Calculated properties

Formula	System	Method	Remark	Highest filled level relative to the vacuum (on the atom's side) [eV]	Lowest empty level relative to the vacuum (on the atom's side) [eV]
one V atom on suspended single-layer 1H-MoS$_2$ with a vacancy cluster of one Mo plus its six nearest-neighbour S atoms	where it lands, in a periodic sheet of 74 atoms	HSE06+rVV10 on r2SCAN+rVV10 geometries	-	-6.14	-5.40
Fe single atom on freestanding 1H-MoS$_2$ (monolayer) with a 21.8° tilt grain boundary of 5-7 dislocation cores and Mo-Mo bonds	where it lands, in a periodic sheet of 120 atoms	HSE06+rVV10 on r2SCAN+rVV10 geometries	the cell has a second, opposite boundary	-5.77	-5.14
one Hf atom on a free-standing octahedral (1T) HfS$_2$ monolayer missing one S atom from its upper face	where it lands from above, in a periodic sheet of 47 atoms	HSE06+rVV10 on r2SCAN+rVV10 geometries	-	-5.04	-4.38
one Au atom on free-standing monolayer h-BN with a single B vacancy, at 6% biaxial tension	where it lands, in a periodic sheet of 71 atoms	HSE06+rVV10 on r2SCAN+rVV10 geometries	-	-6.43	-4.05
one Fe atom on free-standing pristine monolayer h-BN	where it lands, in a periodic sheet of 72 atoms	HSE06+rVV10 on r2SCAN+rVV10 geometries	-	-4.34	-1.95
one Na atom on free-standing monolayer 1H-WS2 with two neighbouring S vacancies in the upper face	where it lands from above, in a periodic sheet of 79 atoms	HSE06+rVV10 on r2SCAN+rVV10 geometries	-	-4.78	-3.96
one Zr atom on free-standing pristine hexagonal bilayer SiO2	where it lands, in a periodic sheet of 84 atoms	HSE06+rVV10 on r2SCAN+rVV10 geometries	-	-2.70	-2.31
one Re atom on a freestanding ML h-BN membrane with a tetra-vacancy (N site and its three nearest-neighbour sites empty)	where it lands, in a periodic sheet of 68 atoms	r2SCAN+rVV10	-	-5.85	-5.38